Computed values

formula, space group, theory, result
In2AlAs2P, Cm, PET-OMat-S (machine-learned potential), incompressibility 57 GPa
Ca-Au-Cu compound Ca2AuCu, Amm2, r2SCAN, average volume per atom 24.5 Å³/atom
K2AuH, R-3m, HSE06, formation energy per atom -0.17 eV/atom
SrAlN, P4/nmm, HSE06, formation energy per atom -0.64 eV/atom